Simulation summary

gadolinium-doped wurtzite Ga0.75Sc0.25N (2.08% of cation sites), stress-free, one quasi-random Ga35Sc12GdN48 cell by r2SCAN+rVV10 (remark: not checked against measurements) -> longitudinal wave velocity along the c axis at constant electric displacement 7.20 km/s
wurtzite AlN co-doped with Mg (16.7% of cation sites) and Si (16.7% of cation sites), (0001) film at +1% biaxial strain, one quasi-random Al32Mg8Si8N48 cell by LDA (remark: not checked against measurements) -> longitudinal wave velocity along the c axis at constant electric displacement 10.31 km/s